{"compound": "a-In–Ga–Zn–O with cation ratio In:Ga:Zn = 2:1:1", "system": "metal with a share of the trapped electrons at an O vacancy holding one H (charge -1; with two electrons trapped on metals)", "method": "LAK ΔSCF on r²SCAN geometries", "remark": "not checked against measurements; a learned potential made the glass; without the cell's charged background, about 0.2 eV higher per unit of positive charge; most sites may ionize in a larger cell; some sites aren't minima in HSE06; some sites include a lasting rearrangement of the glass; most sites are probably less stable than at charge +1", "mean shift in In 3d core-electron binding energy (ΔCEBE) across 17 sites where the atom is indium, measured from that element's average in the defect-free film [eV]": -0.47, "minimum In 3d core-level binding-energy shift over 17 In sites (relative to the In mean in the defect-free film) [eV]": -0.81, "ΔBE(In 3d) relative to the In mean in the defect-free film (max of 17 In sites) [eV]": -0.12, "mean shift in In 3d core-electron binding energy (ΔCEBE) across the 4 sites whose first coordination shell is 3 O, measured from the In average in the defect-free film [eV]": -0.51, "mean shift in In 3d core-electron binding energy (ΔCEBE) across the 10 sites whose first coordination shell is 4 O, measured from the In average in the defect-free film [eV]": -0.42}
{"compound": "CH3O on the γ-TiAl(110) surface terminated by Al", "method": "RPBE//rev-vdW-DF2", "remark": "the same calculation in rev-vdW-DF2 missed its lab check", "ΔE_form with CH4, H2O and H2 gases as the energy reference [eV]": 0.47}
{"compound": "gas-phase dissociative ionization e⁻ + ZnEt(NMe2) → ZnEt + NMe2⁺ + 2 e⁻", "method": "CCSD(T)//ωB97X-D3(BJ)", "remark": "not checked against measurements; a ground state's spin is unsure; the ion is taken intact, though it has a lower isomer", "minimum energy thermochemically required for the reaction at 0 K [eV]": 12.07}
{"compound": "InGaZnO4 (amorphous)", "system": "O atom (bonded to 1 In, 1 Ga and 2 Zn; 3.68 Å from the defect) at an O vacancy holding one H (charge +1; as H on metal; the missing O was bonded to 2 In and 1 Zn; nearest metals In at 2.1 Å, In at 2.1 Å, Zn at 2.3 Å, Ga at 2.9 Å and Zn at 3.1 Å)", "method": "r²SCAN", "remark": "such values missed their lab check; a learned potential made the glass; the structure isn't a minimum in HSE06", "electric quadrupole coupling constant C_Q of the O-17 nucleus [MHz]": -3.10, "asymmetry η_Q of the quadrupole coupling tensor": 0.88}
{"compound": "clean (110) surface of molybdenum", "system": "reaction [C5H14NSi]* + InMe3 → Me* + [C5H14NSi]InMe2* (InMe3 = trimethylindium) at a full inhibitor layer of (dimethylamino)trimethylsilane (bound by SiMe3(NMe2) → SiC5H14N* + ½ H2; 2.0 per nm²), in-plane cell area 1.54 nm², pressure of the gas 10 Pa", "method": "transition-state theory on optB88-vdW//r²SCAN+rVV10", "remark": "not checked against measurements; from a constrained structure, not a true saddle; with estimated vibrations", "decadic logarithm of the rate coefficient in s⁻¹ for reaction out of the adsorbed state at 250 °C": 3.4}
{"compound": "MoOCl4* → MoOCl3* + Cl* on O-precovered, Si-terminated tetragonal MoSi2(112) (12.1 O/nm²)", "system": "lateral cell area: 1.24 nm²", "method": "r²SCAN+rVV10//rev-vdW-DF2", "remark": "the same calculation in rev-vdW-DF2 missed its lab check on clean surfaces' barriers; the surface itself rearranges; an adsorbed state may be short-lived; it may split as it lands; the layer has a lower arrangement that the search missed; may include a further rebuilding of the surface; the top lies below the separated reactants or products", "activation energy from the adsorbed reactant [eV]": 0.16}
{"compound": "amorphous HfO2 with 6.7 OH per nm²", "system": "O atom (bonded to 2 H, and to Hf of the surface; donating an H bond to O) of intact adsorbed H2O, coverage 0.84 per nm²", "method": "PBEsol ΔSCF on r²SCAN+rVV10 geometries", "remark": "its lab check passed, but had no case like this; one small patch, and a learned potential made the glass", "O 1s core ionization energy (relative to the vacuum level of the surface with no adsorbate, calibrated using one experimental peak) [eV]": 537.76, "O 1s binding energy shift relative to the substrate peak [eV]": 3.25}
{"compound": "amorphous SiOCN (hydrogen content 11 at.%, cell composition Si40O40N18C10H14)", "system": "reaction Si-C + H2O → Si-OH + H-C of one molecule with one Si-C bond, at one 1.98 Å bond picked for a low transition state and for a low product, with the attacked Si bonded to 2 O, 1 N and 1 C, and the leaving C to 2 H and 2 Si at angles of 97°, 109° and 140° to the bond, before the molecule comes", "method": "r²SCAN+rVV10", "remark": "the glass is a bond-switching model", "Bader charge on Si at the site of attack [e]": 3.04, "AIM charge on the departing carbon atom [e]": -1.33}
{"compound": "gas-phase bond fission of WF3Cl yielding WF2Cl + F", "method": "PBE0-D3(BJ)//ωB97X-D3(BJ)", "remark": "not checked against measurements; a ground state's spin is unsure", "bond strength (BDE, 0 K) [eV]": 4.91}
{"compound": "SiCl4-adsorbed slab of hydroxylated tetragonal SrTiO3(001), SrO-ended, with 3.3/nm² OH bridging pairs of Sr and 3.3/nm² lattice OH", "system": "coverage 0.83 per nm², reacted: split into SiCl3 (on O and Sr) and Cl (on Sr), 1 Si-Cl bond opened", "method": "rev-vdW-DF2//r²SCAN+rVV10", "remark": "not checked against measurements; the real surface's reconstruction is left out; the surface is metastable, as it has a lower form; other products may be lower", "adsorption energy of the reacted state relative to the gas-phase molecule (negative if exothermic) [eV]": -2.85}
{"compound": "non-crystalline SiO2 of normal mass density from a bond-switching simulation", "system": "one CO2 molecule, at the saddle point of the hop through one cell's limiting aperture, a ring window of 8 Si and 8 O atoms, centered 2.11 Å from the closest atom of the undeformed glass, nearest contact C–O 2.44 Å", "method": "r²SCAN+rVV10", "remark": "the glass is a bond-switching model", "7th highest harmonic frequency of the guest (host atoms fixed) [cm⁻¹]": 100, "8th highest harmonic frequency of the guest (host atoms fixed) [cm⁻¹]": 90}
{"compound": "antipolar Pbca phase of Hf0.5Zr0.5O2 with Yb substituted on 6.25% of the cation sites and 1.56% of the O sites vacant for charge compensation", "system": "zero external stress, random alloy modelled by one Hf15Zr15Yb2O63 SQS", "method": "r²SCAN", "remark": "not checked against measurements", "pseudocubic short-axis length [Å]": 5.039, "b_pc (a_pc ≤ b_pc ≤ c_pc) [Å]": 5.104, "largest pseudocubic lattice parameter [Å]": 5.258}
{"compound": "porous organosilicate glass (SiCOH) with two methyl groups to three Si (modelled as Si27C18O45H54)", "system": "reaction Si-CH3 + HF → Si-F + CH4 of one molecule with one Si-CH3 bond, at one 1.84 Å bond picked for a low transition state, with the attacked Si bonded to O at 1.62, O at 1.62, O at 1.63 and C at 1.84 Å, and the leaving C to H at 1.09, H at 1.09, H at 1.10 and Si at 1.84 Å at angles of 110°, 111° and 111° to the bond", "method": "transition-state theory on r²SCAN+rVV10", "remark": "not checked against measurements; the glass is a bond-switching model; no tunnelling or back reaction", "common logarithm of the preexponential factor A in s⁻¹ (T = 25 °C, zero-point contribution included)": 13.6, "common logarithm of the rate constant in s⁻¹ at T = 400 °C, given a molecule neighboring the bond": -0.1, "lg r at 400 °C (reaction frequency r per bond in s⁻¹, gas uptake equilibrated at 1 bar)": -3.6, "common logarithm of the preexponential factor A in s⁻¹ (T = 400 °C, zero-point contribution included)": 12.7, "common logarithm of the rate constant in s⁻¹ at T = 900 °C, given a molecule neighboring the bond": 5.0, "lg r at 900 °C (reaction frequency r per bond in s⁻¹, gas uptake equilibrated at 1 bar)": 0.5}
{"compound": "gallium(III) oxide", "space_group": "C2/m", "system": "β-gallia structure, lattice parameters b < c < a, monoclinic angle 104°, compressed in the [010] direction with transverse and shear stresses relaxed", "method": "PBEsol", "true stress in compression at 0.8% strain [GPa]": 2.13, "true stress in compression at 2% strain [GPa]": 5.53, "true stress in compression at 4% strain [GPa]": 11.7, "true stress in compression at 6% strain [GPa]": 18.5, "true stress in compression at 8% strain [GPa]": 26.1, "true stress in compression at 10% strain [GPa]": 34.4}
{"compound": "gas-phase reaction [WOF4]2 → 2 WOF4", "method": "a collision-limit estimate on ωB97M(2)//PBE0-D3(BJ)", "remark": "not checked against measurements", "upper bound on log10(k∞/s⁻¹) at 200 °C": 10.6, "upper bound on log10(k∞/s⁻¹) at 300 °C": 12.0, "upper bound on log10(k∞/s⁻¹) at 400 °C": 12.9}
{"compound": "interstitial H near the interface of SiO2 on Si(001) (model 2)", "system": "1.9 Å into the Si from interface 2, bonded to 2 Si at charge +1, bonded to 1 Si at charge -1, Fermi level at the VBM of Si, against H2 molecules", "method": "HISS", "remark": "one site in one model; not checked against measurements", "ΔH_f (q = +1) [eV]": 0.10, "ΔH_f (q = 0) [eV]": 0.86, "ΔH_f (q = -1) [eV]": 2.05}
{"compound": "transition state of the gas-phase ligand metathesis of TiBr4 with BCl3 yielding TiBr3Cl and BBrCl2", "system": "step 2 of the 2-step singlet mechanism", "method": "ωB97X-D3(BJ)", "B–Br separation for the bond created by the reaction [Å]": 1.99, "Mayer bond order of the new B–Br bond made by the reaction": 1.03}
{"compound": "peroxide defect (q = +2) formed by hole self-trapping in amorphous Ga-Zn oxide with Ga:Zn = 5:1", "system": "on atoms within a few Å of an O site at the top of the valence band, originally bonded to Ga at 1.75 Å, Ga at 1.79 Å, Fermi level at the conduction band minimum, against the perfect film", "method": "HSE06", "remark": "a learned potential made the glass; not checked against measurements, and a related check on crystals missed; one site in one model", "charged-state formation energy (q = +2) [eV]": 4.91}
{"compound": "a single Nb adatom on one layer of pseudomorphic Nb on W(110)", "method": "PBEsol", "remark": "the same calculation in r2SCAN+rVV10 missed its lab check on metal adatoms; the added element's arrangement is assumed", "adatom binding energy relative to the free atom (negative = bound) [eV]": -5.742}
{"compound": "reaction Ru(Me-amd)2(CO)2* → Ru(Me-amd)(CO)2* + Me-amd* on Ru(0001) precovered with 5.0 H per nm²", "system": "1.59 nm² cell, Me-amd: N,N'-dimethylacetamidinate", "method": "rev-vdW-DF2", "remark": "this method missed its lab check on clean surfaces' barriers; the search may have missed a lower arrangement of the layer; DFT didn't follow the whole path", "activation energy from the adsorbed reactant [eV]": 0.22, "energy of the activated complex relative to the reactant in the gas phase [eV]": -3.40}
{"compound": "an isolated pair of neutral O and Ga atoms", "system": "lowest electronic state found, head-on collision, by centre-of-mass energy", "method": "scalar-relativistic MP2", "remark": "not checked against measurements", "closest-approach distance at 1 eV [Å]": 1.288, "closest-approach distance at 3 eV [Å]": 1.247, "closest-approach distance at 10 eV [Å]": 1.149, "closest-approach distance at 30 eV [Å]": 1.003, "closest-approach distance at 100 eV [Å]": 0.788, "closest-approach distance at 300 eV [Å]": 0.579}
{"compound": "gaseous B(OH2)⁺", "system": "singlet, cation of: aquaboron", "method": "ωB97X-D3(BJ)", "ω_1 (harmonic, 6 modes in ascending order) [cm⁻¹]": 326, "ω_2 (harmonic, 6 modes in ascending order) [cm⁻¹]": 676, "ω_3 (harmonic, 6 modes in ascending order) [cm⁻¹]": 715, "ω_4 (harmonic, 6 modes in ascending order) [cm⁻¹]": 1597, "ω_5 (harmonic, 6 modes in ascending order) [cm⁻¹]": 3538, "ω_6 (harmonic, 6 modes in ascending order) [cm⁻¹]": 3626}
{"compound": "amorphous-phase ZrF4", "system": "reaction ZrCl* + F* + HCl(g) → ZrCl2* + HF(g) at a top Zr atom (originally bonded to 6 F), A = 1.39 nm² per surface cell", "method": "ωB97M-V//r²SCAN+rVV10", "remark": "not checked against measurements; a state may be metastable; one site of one small amorphous model", "reaction energy of the ligand uptake step [eV]": 0.63}
{"compound": "initially bare Si(100), with buckled dimers (p(2×2)), then modified (added H: 3.4 per nm²)", "system": "recoil ejection of SiH from the surface, kick along the outward normal to the group SiH as a whole, which has 3 Si-Si bonds to the surface and whose Si lies 1.39 Å below the highest atom, 1.18 nm² cell at 0 K, one trajectory after a recoil of 9.649 eV", "method": "r²SCAN molecular dynamics", "maximum slab-atom displacement d_max as the SiH clears the surface [Å]": 1.45}